Simulation summary

When Al3NAs2 (I-4m2, #119) is calculated with GGA-PBE, the shear modulus (Hill average) is 47.89 GPa, the Young's modulus (Hill average) is 121.9 GPa, the elastic constant C11 is 169.8 GPa, the elastic constant C12 is 49.23 GPa and the elastic constant C13 is 66.53 GPa.
When antiperovskite PbCa3O (Pm-3m, #221) is calculated with vdW-DF-cx, the shear modulus (Hill average) is 49.94 GPa, the Young's modulus (Hill average) is 116.3 GPa, the elastic constant C11 is 115.8 GPa, the elastic constant C12 is 28.85 GPa, the elastic constant C44 is 54.77 GPa and the Poisson's ratio (Hill average) is 0.165.
When CuCd2MgO4 (R3m, #160) is calculated with CHGNet 0.3.0 (machine-learned potential), the shear modulus (Hill average) is 18.86 GPa, the Young's modulus (Hill average) is 52.98 GPa, the elastic constant C11 is 125.9 GPa, the elastic constant C12 is 74.88 GPa, the elastic constant C13 is 71.30 GPa and the elastic constant C33 is 150.1 GPa.
We ran MACE-MPA-0+D3(BJ) (machine-learned potential) on Al2LuLaO6 (P-3m1, #164) and found that its shear modulus (Hill average) is 63.68 GPa, its Young's modulus (Hill average) is 168.4 GPa, its elastic constant C11 is 192.9 GPa, its elastic constant C12 is 118.0 GPa, its elastic constant C13 is 141.1 GPa and its elastic constant C33 is 267.6 GPa.
We ran MACE-MPA-0 (machine-learned potential) on Al2PtCo (Imm2, #44) and found that its shear modulus (Hill average) is 55.78 GPa, its Young's modulus (Hill average) is 152.6 GPa, its Poisson's ratio (Hill average) is 0.367, its longitudinal speed of sound in a polycrystal is 5.234 km/s, its transverse speed of sound in a polycrystal is 2.396 km/s and its elastic Debye temperature is 340.5 K.
We ran Stillinger-Weber (force field) on ordered Cd0.5Zn0.5S0.75Se0.25 (P3m1, #156) and found that its shear modulus (Hill average) is 39.47 GPa, its Young's modulus (Hill average) is 99.86 GPa, its elastic constant C11 is 124.1 GPa, its elastic constant C12 is 45.18 GPa, its elastic constant C13 is 41.24 GPa and its elastic constant C33 is 133.8 GPa.
We ran SevenNet-0 (machine-learned potential) on SnGe3Si2N8 (Pm) and found that its shear modulus (Hill average) is 65.09 GPa, its Young's modulus (Hill average) is 170.1 GPa, its Poisson's ratio (Hill average) is 0.307, its Vickers hardness (empirical estimate) is 9.828 GPa, its longitudinal speed of sound in a polycrystal is 7.024 km/s and its transverse speed of sound in a polycrystal is 3.707 km/s.
When In3Au2Sb (R3m, #160) is calculated with PET-OMat-S (machine-learned potential), the shear modulus (Hill average) is 7.75 GPa, the Young's modulus (Hill average) is 22.17 GPa, the elastic constant C11 is 66.33 GPa, the elastic constant C12 is 53.98 GPa, the elastic constant C13 is 43.93 GPa and the elastic constant C33 is 61.54 GPa.